When LaHfPd<sub>2</sub> intermetallic in R-3m, No. 166 is calculated with r2SCAN, the mean Bader atomic volume of lanthanum is 22.9 Å^3, the mean Bader atomic volume of hafnium is 17.8 Å^3 and the mean Bader atomic volume of palladium is 25.6 Å^3.
We ran r2SCAN on LaPt4CuGa2 in R-3m and found that its N(E<sub>F</sub>) including spin-orbit coupling is 0.35 per eV per atom.
We ran r²SCAN+U+rVV10 on K<sub>2</sub>InVCl<sub>6</sub> (potassium indium vanadium chloride) in P-1, No. 2 and found that its V<sub>zz</sub> at the K nucleus is 0.71 ×10²¹ V/m², its (V<sub>xx</sub> − V<sub>yy</sub>)/V<sub>zz</sub> at the K site is 0.78, its magnitude of the K quadrupole coupling constant is 1.03 MHz, its highest zero-field quadrupole resonance frequency of the K nuclei is 0.566 MHz, its V<sub>zz</sub> at the In nucleus is 2.66 ×10²¹ V/m² and its (V<sub>xx</sub> − V<sub>yy</sub>)/V<sub>zz</sub> at the In site is 0.91.
When CsNa(SH)<sub>2</sub> in I4/m, No. 87 is calculated with r2SCAN, the mean Bader effective charge Q<sub>B</sub> of Cs is 0.81 e, the mean Bader effective charge Q<sub>B</sub> of Na is 0.86 e, the mean Bader effective charge Q<sub>B</sub> of H is -0.07 e and the mean Bader effective charge Q<sub>B</sub> of S is -0.77 e.
When Cu6SnGe in Pmm2 is calculated with r2SCAN, the interband ε<sub>2</sub> at 0.5 eV is 69, the interband ε<sub>2</sub> at 0.75 eV is 34, the interband ε<sub>2</sub> at 1 eV is 17, the interband ε<sub>2</sub> at 1.25 eV is 11, the interband ε<sub>2</sub> at 1.5 eV is 9.9 and the interband ε<sub>2</sub> at 2 eV is 17.
When MoCr<sub>2</sub>PtN (molybdenum chromium platinum nitride) in P4/mmm, No. 123 is calculated with r2SCAN, the compression modulus is 219 GPa.
We ran r2SCAN on CaY<sub>2</sub>Si<sub>3</sub>O<sub>10</sub> in P-1, No. 2 and found that its mean Bader effective charge Q<sub>B</sub> of Ca is 1.66 e, its mean Bader effective charge Q<sub>B</sub> of Y is 2.31 e, its mean Bader effective charge Q<sub>B</sub> of Si is 3.32 e and its mean Bader effective charge Q<sub>B</sub> of O is -1.62 e.
When Na<sub>2</sub>LiMnAs<sub>2</sub> (sodium lithium manganese arsenide) in Ibam, No. 72 is calculated with r2SCAN, the Mn local moment is 3.83 μB and the As local moment is -0.10 μB.
When CsTl(SeO<sub>4</sub>)<sub>2</sub> in R-3, No. 148 is calculated with r2SCAN, the hole effective mass m<sub>h</sub>* in the (001) plane is 5.9 m_0 and the m<sub>h</sub>* along c is 4.8 m_0.
We ran r2SCAN on Sc<sub>2</sub>RuZnC (scandium ruthenium zinc carbide) in P4/mmm, No. 123 and found that its absorption cross section per particle volume (C<sub>abs</sub>/V) for a small sphere immersed in water, 400 to 700 nm is 16 μm²/μm³ and its absorption cross section per particle volume (C<sub>abs</sub>/V) for a small sphere immersed in water, 700 to 1350 nm is 4.6 μm²/μm³.
We ran r²SCAN+rVV10 on La<sub>3</sub>GeBi in Cmcm, No. 63 and found that its magnitude of the Bi quadrupole coupling constant is 185 MHz and its highest zero-field quadrupole resonance frequency of the Bi nuclei is 30.4 MHz.
When Sr4MnF10 in I4/m is calculated with r²SCAN+U shifted to the HSE06 gap, the n<sub>∞</sub> is 1.48, the high-frequency dielectric constant ε<sub>∞</sub> is 2.19, the real part of the complex refractive index at 589 nm is 1.49, the long-wavelength birefringence is 0.000, the optical birefringence at 589 nm is 0.000 and the Abbe number is 96.
We ran r2SCAN on CaRh<sub>4</sub>Sb<sub>2</sub> (calcium rhodium antimonide) in P4<sub>2</sub>/mnm, No. 136 and found that its plasma energy ħω_p is 3.80 eV, its root mean square (RMS) electron velocity on the Fermi surface is 4.17 ×10⁵ m/s, its ρ·λ is 14.8 ×10⁻¹⁶ Ω m², its minimum plasma energy ħω_p is 2.68 eV, its largest principal plasma frequency is 5.38 eV and its ρ<sub>0λ</sub> along the best axis is 7.32 ×10⁻¹⁶ Ω m².
When C<sub>30</sub>H<sub>24</sub>CdN<sub>4</sub>O<sub>8</sub> in P-1, No. 2 is calculated with r²SCAN+rVV10, the C24 is 4.3 GPa, the C25 is -1.8 GPa, the C26 is -3.6 GPa, the C34 is 11.0 GPa, the C35 is -1.9 GPa and the C36 is -13.8 GPa.
We ran r2SCAN on Mg2ZrS4 in P4122 and found that its shear modulus is 26.7 GPa, its E-modulus is 71.3 GPa, its transverse contraction ratio is 0.33, its density is 2.93 g/cc, its incompressibility K is 71.0 GPa and its universal elastic anisotropy (A<sub>U</sub>) is 0.95.
When Sr4BiTe3 in Pm-3m is calculated with r²SCAN+rVV10, the Bi local moment is 0.06 μB.